{"formula": "magnesium zinc oxide (Mg2ZnO3)", "sg": "Cc", "xc": "DFT (r2SCAN)", "elastic tensor component C11 [GPa]": 219, "elastic tensor component C12 [GPa]": 99.3, "elastic tensor component C13 [GPa]": 80.1, "elastic tensor component C22 [GPa]": 219, "elastic tensor component C23 [GPa]": 79.5, "elastic tensor component C33 [GPa]": 240}